DFT results

According to DD-RSH-CAM, the Y_Cd defect in wurtzite CdSe (remark: a further charge may be stable; this method missed its lab check) has an upper limit of the stable charge-state range of 1 e and a lower limit of the stable charge states of 0.00 e.

At the r²SCAN with HSE06 band edges level, the Br_O defect in O4 Si1 Zr1 (I41/amd) (remark: this method missed its lab check) shows an upper limit of the stable charge-state range of 1 e and a lower limit of the stable charge states of -1 e.

At the DD-RSH-CAM level, the Cl_Se defect in 2H-MoSe2 (remark: this method missed its lab check) shows an upper limit of the stable charge-state range of 1 e.

According to r²SCAN with HSE06 band edges, interstitial Li in rutile TiO2 (P42/mnm) (remark: a lower state may be missing; a further charge may be stable) has an upper limit of the stable charge-state range of 1 e and a lower limit of the stable charge states of 0.00 e.

According to DD-RSH-CAM, interstitial N in zinc-blende InP (F-43m) (remark: a lower state may be missing; this method missed its lab check) has an upper limit of the stable charge-state range of 1 e and a lower limit of the stable charge states of 0.00 e.

According to DD-RSH-CAM, the C_Hf defect in Hf1 O4 Zr1 (P21) (chemically ordered alloy) (remark: the carriers may be the host's own; a charge may not be stable) has an upper limit of the stable charge-state range of 4 e.

According to DD-RSH-CAM, the Ga_Ge defect in α-GeTe (remark: this method missed its lab check) has an upper limit of the stable charge-state range of 0.00 e and a lower limit of the stable charge states of -1 e.

According to DFT-HSE06, the O_Si defect in diamond cubic Si (remark: a further charge may be stable) has an upper limit of the stable charge-state range of 0.00 e and a lower limit of the stable charge states of -1 e.

At the DFT-HSE06 level, the K_i defect in 3C-SiC (F-43m) (remark: a lower state may be missing; this method missed its lab check) shows an upper limit of the stable charge-state range of 1 e and a lower limit of the stable charge states of 0.00 e.

According to DFT-HSE06, the B_O defect in hafnon (HfSiO4) (remark: a further charge may be stable) has an upper limit of the stable charge-state range of 5 e and a lower limit of the stable charge states of -3 e.

According to r²SCAN+rVV10 with HSE06 band edges, the Pd_B defect in h-BN has an upper limit of the stable charge-state range of 1 e and a lower limit of the stable charge states of -3 e.

At the DD-RSH-CAM level, the C_i defect in wurtzite AlN (remark: a lower state may be missing; this method missed its lab check) shows an upper limit of the stable charge-state range of 4 e and a lower limit of the stable charge states of -2 e.

At the r²SCAN with HSE06 band edges level, the C_i defect in fluorite CaF2 (remark: a lower state may be missing; the guest may have taken a host atom's site) shows an upper limit of the stable charge-state range of 4 e.

At the r²SCAN+rVV10 with HSE06 band edges level, the F_i defect in orthorhombic GeSe (remark: a lower state may be missing; a charge may not be stable; a further charge may be stable) shows an upper limit of the stable charge-state range of 1 e and a lower limit of the stable charge states of -1 e.

At the r²SCAN with HSE06 band edges level, the W_Al defect in Al3 N4 Y1 (Cm) (ordered alloy, Wyckoff position 2a, coordinated by 4 N at an average distance of 1.96 Å) shows an upper limit of the stable charge-state range of 3 e and a lower limit of the stable charge states of -1 e.

At the r²SCAN+rVV10 with HSE06 band edges level, interstitial K in 2H-WSe2 (P63/mmc) (remark: a lower state may be missing) shows an upper limit of the stable charge-state range of 1 e and a lower limit of the stable charge states of 0.00 e.